formula	space group	system	method	remark	result
ordered GaTe0.5Se0.5	P3m1	at 4 GPa	PBE+D3(BJ)	-	relative volume change -9.423 %
AuCl (gold chloride)	-	ultrathin sheet	DFT-HSE06	-	electron affinity χ 3.10 eV
Ni-Ag compound NiAg9	P-6m2	-	LAK	-	magnetization M 0.06 μB per atom
Pt-Ni compound PtNi3	C2/m	+2% uniaxial strain along [010]	DFT-PBE	-	distance from nickel to the furthest atom in its first coordination sphere 2.788 Å; mean transverse strain ε_trans -0.735 %
half-Heusler CoZrSb	-	-	PET-OMat-S (machine-learned potential)	-	enthalpy of formation -0.76 eV atom⁻¹
In2AsP	P-4m2	+1.2% biaxial strain in the (001) plane	DFT-PBEsol	-	lattice parameter a 4.281 Å; unit cell dimension c 5.899 Å; theoretical density 5.154 g/cm^3; average nearest-neighbor distance 2.586 Å; shortest In–neighbor distance in the first coordination shell 2.572 Å; distance from indium to the furthest atom in its first coordination sphere 2.627 Å
ordered Sn0.5Si0.5C	P3m1	-	HSE06@PBE	-	calculated band-gap energy 2.50 eV
ordered HgS0.25Se0.25Te0.5	P-42m	on the lattice of Cd4SSeTe2	r2SCAN0	doubtful: the run may have ended in a false, metastable or unconverged electronic or spin state	calculated band-gap energy 0.49 eV